According to ωB97X-D3(BJ), an intermediate of the gas-phase ligand exchange Sc(Me-amd)Cp2 + AlH3 → ScHCp2 + AlH2(Me-amd) (singlet, with both the old and the new bonds; Me-amd: N,N'-dimethylacetamidinate) has an Al–N distance (bond formed in the reaction) of 1.91 Å and an Al–N Mayer BO (bond made in the reaction) of 0.74.